DFT results

GFN1-xTB (tight binding) predicts that ordered In0.5Ga0.5P (P3m1, No. 156) (+5.4% shear strain between [1-100] and [11-20]) has a frequency of the lowest Γ-point optical mode (negative values denote imaginary frequencies) of 52.97 cm^-1.

Stillinger-Weber (force field) predicts that ordered HgSe0.8Te0.2 (I-4m2, No. 119) (-2% uniaxial strain along [001]) has a frequency of the lowest Γ-point optical mode (negative values denote imaginary frequencies) of 33.27 cm^-1.

PBE+D3(BJ) predicts that orthorhombic SiS2 has a frequency of the lowest Γ-point optical mode (negative values denote imaginary frequencies) of 84.93 cm^-1 and a direction-averaged optical dielectric constant of 4.271.

r²SCAN+rVV10 predicts that BN (P-6m2, No. 187) (-2.4% biaxial strain in the (0001) plane) has a frequency of the lowest Γ-point optical mode (negative values denote imaginary frequencies) of 54.01 cm^-1.

r2SCAN predicts that alpha-Ti has a frequency of the lowest Γ-point optical mode (negative values denote imaginary frequencies) of 149.6 cm^-1.

SevenNet-l3i5 (machine-learned potential) gives BaB3C5 (Amm2, No. 38) a frequency of the lowest Γ-point optical mode (negative values denote imaginary frequencies) of 84.83 cm^-1.

PET-OMAD-S (machine-learned potential) gives Nb5V2C3N4 (Imm2) a frequency of the lowest Γ-point optical mode (negative values denote imaginary frequencies) of -168.5 cm^-1.

SevenNet-l3i5 (machine-learned potential) gives RbNaGeF6 (P3m1, No. 156) a frequency of the lowest Γ-point optical mode (negative values denote imaginary frequencies) of -77.94 cm^-1.